Relaxed structures from a DFT study of interstitial Si in InAlP2 (P-4m2)

They can include metastable forms and reference structures, such as a clean host or a free molecule. Learned potentials proposed many of the starting structures, and made any amorphous part.

A periodic cell (Al12In12P24Si, charge -1, atomic moments summing to 0.4 μB), relaxed in r2SCAN:
49
Lattice="-4.0164 -8.0328 -5.6938 4.0164 -8.0328 5.6938 -8.0328 4.0164 5.6938" pbc="T T T"
Al -6.084 -5.974 -3.02
P -2.019 -8.091 -2.026
P -5.991 -8.054 -1.879
P -2.004 -12.055 -1.639
P -1.983 -4.094 -1.635
P -5.946 -4.146 -1.512
Si -3.991 -8.851 -1.225
In -4.022 -11.48 -0.192
In -7.839 -8.118 -0.099
In -0.052 -12.019 -0.043
In -8.009 -4.059 -0.047
In -3.946 -4.137 -0.025
In -0.068 -0.082 -0.026
In -0.41 -8.017 0.068
In -3.47 -8.021 1.032
P -0.045 -14.063 1.42
P -7.936 -6.116 1.43
P -4.074 -2.06 1.437
P -0.042 -2.127 1.434
P -7.996 -2.009 1.45
P -0.028 -10.068 1.562
P -0.02 -5.979 1.553
P -4.029 -5.783 1.871
P -4.008 -10.259 2.04
Al -9.999 -6.154 2.6
Al -10.053 -1.98 2.628
Al -2.074 -2.104 2.709
Al -6.03 -2.072 2.814
Al -6.107 -10.097 2.991
Al -1.909 -10.121 3.019
Al -6.109 -5.962 2.953
Al -1.945 -5.937 2.972
P 1.966 -8.059 4.102
P -5.902 -0.037 4.059
P -6.073 -12.14 4.195
P -6.055 -8.017 4.164
P -1.949 -8.017 4.16
P -2.096 -3.949 4.212
P -6.258 -3.977 4.261
In -3.987 -8.01 5.646
In -7.961 -0.072 5.553
In -4.141 -4.044 5.698
In 0.014 -7.954 5.759
P -0.022 -5.817 7.082
P -4.015 -6.052 7.249
P -3.998 -2.026 7.239
Al -6.036 -6.055 8.515
Al -1.94 -6.028 8.469
Al -6.031 -2.031 8.507
